Simulation summary

Within r²SCAN+rVV10, the reaction CBr4(g) → CBr3* + Br* (dissociative adsorption; CBr3 goes to the As atom and Br to the Ga atom) at the two atoms of one dimer (bare Ga and bare As) on clean GaAs(001)-c(4×4)α (the dimer is the middle one of its block, 1.28 nm² cell) is found to have a transition-state interatomic distance of the C–As bond made in the reaction of 4.17 Å, a transition-state interatomic distance of the Br–Ga bond made in the reaction of 2.48 Å, a TS bond length of the C–Br bond that is cleaved of 2.38 Å and a lower bound on the imaginary mode frequency at the first-order saddle point of 134 cm⁻¹.